Calculated properties

formula; space group; system; functional; remark; result
α-cristobalite SiO2(101) with 4.9 single silanols per nm²; -; "Si atom (in C3H9O5Si; bonded to 3 O, and to O of the surface) of the adsorbed product of the step O-SiMe(OMe)2* + O3 → O-Si(OMe)2(OOOMe)* (earlier: SiMe(OMe)3 binds at O-H and loses OMe as MeOH), coverage 0.61 per nm²"; PBEsol ΔSCF on r²SCAN+rVV10 geometries; "its lab check passed, but had no case like this; the product may have lower forms"; "core-level Si 2p3/2 binding energy (from the vacuum level of the adsorbate-free surface, calibrated to one measured line) 108.35 eV; core-level Si 2p3/2 binding-energy shift (relative to the substrate's own line) -0.05 eV"
(0001) surface of AlN with three fluorine atoms for every four outermost aluminum atoms; -; "S atom (bonded to 2 H, and to Al of the surface; donating 2 H bonds to F) of intact adsorbed H2S, coverage 1.00 per nm²"; r²SCAN ΔSCF on r²SCAN+rVV10 geometries; "not checked against measurements; the slab has an unscreened polarization field; a bond of the surface opens"; "core-level S 2p3/2 binding-energy shift (relative to S bonded to 2 H in gaseous H2S) -0.05 eV; initial-state part of the S 2p3/2 shift (relative to S bonded to 2 H in gaseous H2S) 1.77 eV; final-state (screening) part of the S 2p3/2 shift (relative to S bonded to 2 H in gaseous H2S) -1.82 eV"
amorphous indium gallium zinc oxide with an atomic ratio of In:Ga:Zn = 2:3:1; -; In atom (bonded to 5 O at 2.09 to 2.17 Å), defect-free, quenched sample 8; HSE06 on r²SCAN geometries; "such values missed their lab check, which had only other elements; a learned potential made the glass"; quadrupole coupling C_Q of ¹¹⁵In 129 MHz
non-crystalline Ga-Zn oxide of metal composition Ga:Zn = 5:1; -; "Ga atom (bonded to 4 O; 2.67 Å from the defect) at an O vacancy holding two H (charge 0; as two H on metals; the missing O was bonded to 2 Ga and 1 Zn; nearest metals Ga at 1.7 Å, Ga at 1.9 Å, Zn at 2.0 Å, Ga at 3.0 Å and Ga at 3.2 Å)"; HSE06 on r²SCAN geometries; "such values missed their lab check; a learned potential made the glass"; quadrupole coupling C_Q of ⁷¹Ga 18.0 MHz
amorphous indium gallium zinc oxide with an atomic ratio of In:Ga:Zn = 3:2:1; -; "In atom (bonded to 5 O; 2.55 Å from the defect) at an O vacancy (charge +2; the missing O was bonded to 2 In, 1 Ga and 1 Zn; nearest metals In at 2.4 Å, In at 2.5 Å, Ga at 2.6 Å, Zn at 2.9 Å and Zn at 3.0 Å)"; r2SCAN; "not checked against measurements; a learned potential made the glass; without the cell's charged background, about 0.2 eV higher per unit of positive charge; with the core hole its sign may differ"; "initial-state In 1s binding-energy shift (relative to its element's mean in the defect-free film) -0.02 eV; initial-state In 1s binding-energy shift (relative to the same atom without the defect) 0.04 eV"
amorphous indium gallium zinc oxide with an atomic ratio of In:Ga:Zn = 4:1:1; -; "O atom (of a hydroxyl; neighbours Ga at 1.92 Å (which has 5 O), In at 2.08 Å (5 O); H at 0.980 Å; 0.98 Å from the defect) at interstitial H (charge +1; as a hydroxyl; nearest metals Zn at 2.3 Å, Ga at 2.5 Å, In at 2.6 Å, In at 3.4 Å and In at 3.4 Å), 1 eV broadening, energy scale calibrated to ZnO's measured peak"; r²SCAN with a full core hole; "such values missed their lab check; a learned potential made the glass; includes a lasting rearrangement of the glass"; "onset of the O K-edge absorption (where the cross-section reaches 0.25 Mb) 533.39 eV; centroid of the O K-edge absorption (over 528 to 548 eV) 539.50 eV; peak energy of the O K-edge absorption (the only peak) 536.9 eV"
wurtzite ZnO(10-10) fluorinated to 11.9 F/nm²; -; "surface Zn atom (bonded to 2 F and O, and to Cl of the adsorbate; 1.2 Å below the adsorbate-free surface's top heavy atom) beside reacted SiMe3Cl (split into C3H9Si (on F) and Cl (on Zn)), coverage 0.75 per nm²"; HSE06 ΔSCF on r²SCAN+rVV10 geometries; "its lab check passed, but had no case like this; the surface is metastable, as it has a lower form; other products may be lower"; core-level Zn 2p3/2 binding-energy shift (relative to the substrate's own line) 0.77 eV
gaseous Mo(NH2)2Cl2; -; -; ωB97X-D3(BJ); -; dipole moment 4.30 D
gaseous SiH2(NCO); -; name: dihydrido(isocyanato)silicon; binary-encounter-Bethe (BEB) theory on G0W0 levels//ωB97X-D3(BJ); not checked against measurements; electron energy at the peak of the ionization cross section 76 eV
clean Au(111) single-crystal surface; -; ordered monolayer of the carboxylic acid C7H5F9O2 (R-COOH → RCOO* + ½ H2, R = 1H,1H,2H,2H-perfluorohexyl), 2.75 molecules per nm², 1 per cell; BEEF-vdW on rev-vdW-DF2 geometries; "not checked against measurements; without the herringbone reconstruction"; "reaction energy per molecule (from the uncoated surface and the gas, negative if favourable) 0.10 eV; work function of the uncoated surface 5.37 eV"
amorphous In-Zn oxide (In:Zn = 2:1); -; O atom (bonded to 3 In and 1 Zn at 1.99 to 2.22 Å), defect-free, quenched sample 3; r2SCAN; "such values missed their lab check; a learned potential made the glass"; "quadrupole coupling C_Q of ¹⁷O 2.16 MHz; field-gradient asymmetry η 0.34"
Cu substituting for Mo at the coincidence interface of tetragonal MoSi2(110) with Ta-terminated WC-type TaN(0001); -; one solute atom per 0.71 nm², matched at 4:9 surface cells, rotated by 0.1°, TaN strained by 2.8% and 2.5%; RPBE; "the same calculation in r2SCAN missed its lab check; an idealized interface, with no sites tried inside the TaN; the conductor would break within itself first"; Rice-Wang change in the work of separation per solute atom (negative if embrittling) (solute on the TaN fracture surface) 0.16 eV
Er-doped polar orthorhombic HfO2 (Pca2₁) with Er on 6.25% of cation sites and charge-compensating vacancies on 1.56% of O sites; -; (111) film at -2% biaxial strain, one quasi-random Hf30Er2O63 cell, uniform polarization reversal with oxygen crossing the cation planes, through Pbcm; r²SCAN+rVV10; 4f levels left out; "volume per cation site (at the transition state) 32.17 Å³; calculated band gap (at the transition state) 3.69 eV"
addition reaction VOCl3 + SiH2Cl2 → V(SiH2ClO)Cl4 in the gas phase; -; -; PBE0-D3(BJ)//ωB97X-D3(BJ); not checked against measurements; reaction enthalpy at 298 K 58.9 kJ/mol
cubic Y2O3; -; yttrium-site silicon, on the Y site with 6 O neighbours at a mean 2.28 Å, net spin 1 μB at charge 0 and 0 μB at charge -1, in a metastable form at charge 0; r²SCAN + one-dimensional multiphonon theory with HSE06 coupling; "it has rearranged away from the named sites; one charge is never the lowest (negative U); the host also self-traps holes; from an extrapolated curve; other routes probably dominate; such values missed their lab check badly, and real capture can be far faster"; direct multiphonon capture cross-section at 300 K (hole capture at charge -1) 2.1e-20 cm²
gas-phase dissociation Mg(EtCp)(OH) → Mg(OH) + EtCp; -; -; B2GP-PLYP-D3(BJ)//ωB97X-D3(BJ); not checked against measurements; bond dissociation energy at 0 K 3.45 eV
cubic AlNi3; Pm-3m; aluminum atoms randomly occupying nickel lattice sites, 5.8 per 100 lattice sites, or 8% of the Ni sites, begun with parallel moments; r²SCAN on PBEsol geometries; "any ferromagnetism of this host is weak, and may not be real; this functional tends to overestimate metals' moments"; "mean size of an atom's magnetic moment 0.08 μB; largest size of an atom's magnetic moment 0.36 μB"
surface-hydroxylated anatase TiO2(001) (4.7 OH_t/nm²); -; "Zr atom (in C11H24N3Zr; bonded to 3 N and 5 C, and to O of the surface) of reacted ZrCp(NMe2)3 (turned into C11H24N3Zr (with H from the slab, on O)), coverage 0.78 per nm²"; r²SCAN on r²SCAN+rVV10 geometries; "the real surface's full reconstruction is left out; other products may be lower"; "Bader charge of Zr (ground state) 2.31 e; Bader charge of Zr (with the core hole, counting its charge) 2.20 e; adsorbate's gain of Bader electrons with the core hole (which overstates the charge transfer) 0.13"
uncoated RuAl(110) substrate; -; ordered monolayer of the sulfonic acid C10H5F17O3S (R-SO3H → RSO3* + ½ H2, R = 1H,1H,2H,2H-perfluorodecyl), 2.28 molecules per nm², 2 per cell; rev-vdW-DF2; r2SCAN+rVV10's magnetism here may be an artefact; "number of gauche bonds in the tails 0 per cell; mean number of bonds to the surface 3 per molecule; mean bond length from the molecule's O to the surface's Al 2.00 Å; mean bond length from the molecule's O to the surface's Ru 2.30 Å"
Al3Zr; I4/mmm; free-standing 5.38 nm thick (001) film, D023 structure, 37 atomic layers, both faces Al-terminated and cut 2.14 Å above the next Al/Zr layer, 300 K, current along [010]; PBEsol + non-self-consistent spin-orbit coupling on rescaled r²SCAN geometries; not checked against measurements; "ballistic conductance per width (Fermi level shifted by -0.2 eV) 28.2 G₀/nm; ballistic conductance per width (Fermi level shifted by -0.1 eV) 29.7 G₀/nm; ballistic conductance per width (Fermi level shifted by +0.1 eV) 31.6 G₀/nm; ballistic conductance per width (Fermi level shifted by +0.2 eV) 32.1 G₀/nm"
hexagonal La2O3; -; pair made of an oxygen interstitial and lanthanum-site silicon, charge +2, spin 1/2, about Cs symmetry, nucleus: O with 1 O at 1.32 Å and 2 La at 2.59 Å, part of the defect and with the most spin; DD-PBE0 on HSE06 geometries; -; "isotropic ¹⁷O hyperfine coupling a -43.4 MHz; axial ¹⁷O hyperfine coupling b (A∥ = a + 2b) -97.5 MHz; quadrupole coupling eQVzz/h of ¹⁷O 16.4 MHz; net spin on the atom (in its Voronoi cell) 0.552 electrons"
non-crystalline In-Ga oxide of metal composition In:Ga = 1:1; -; "In atom (bonded to 6 O; 3.99 Å from the defect) at an O vacancy (charge 0; the missing O was bonded to 2 In and 2 Ga; nearest metals Ga at 1.3 Å, In at 1.9 Å, In at 2.2 Å, Ga at 2.6 Å and Ga at 3.6 Å)"; HSE06 on r²SCAN geometries; "such values missed their lab check, which had only other elements; a learned potential made the glass; the sign means little, as η is near 1"; quadrupole coupling C_Q of ¹¹⁵In 263 MHz
the reactant complex of the gas-phase protolysis Ir(MeCp)(chd) + HBr → Ir(chd)Br + MeCpH; -; "singlet; MeCpH: 1-methylcyclopentadiene, chd: 1,3-cyclohexadiene"; ωB97X-D3(BJ); -; "H-C distance (bond that the reaction forms) 2.62 Å; H-C Mayer bond order (bond that the reaction forms) 0.00"
oxidation of the Ge-Si bond in the SiGe cluster model Ge(OH)3-SiH3 by aqueous peracetic acid; -; 3 further explicit waters, etchant at 1 mol/L, multistep oxidation; LC-ωPBE-D3(BJ)/SMD//B3LYP-D4; "this method missed its lab check; the change with temperature is unreliable; ωB97M-V's barriers for Ge and SiGe are far above those from measured etch rates"; log10 of the Eyring rate per bond in s⁻¹ (80 °C, 1 mol/L of etchant) -0.1